formula, system, theory, remark, core-level As 3d binding-energy shift (relative to the perfect crystal) [eV], initial-state part of the As 3d shift (relative to the perfect crystal) [eV], final-state (screening) part of the As 3d shift (relative to the perfect crystal) [eV]
GaAs, "C(As) defect, charge -1, atom: As with 4 Ga at 2.45 to 2.52 Å, 3.9 Å from the defect", r²SCAN ΔSCF, such values missed their lab check; one k-point can split like atoms by about 0.3 eV, -0.29, -0.28, -0.01